DFT results

We ran DFT-LDA on MnS (R-3m) (remark: doubtful: the gap is so narrow that the bands may be crossed or inverted) and found that its calculated band gap is 0.05 eV.
We ran PET-OMAD-S (machine-learned potential) on Ba₂ZrTiO₆ (#99) ((110) in-plane biaxial strain of -3%) and found that its lowest Γ-point phonon frequency excluding acoustic modes (imaginary reported as negative) is -50.51 cm-1.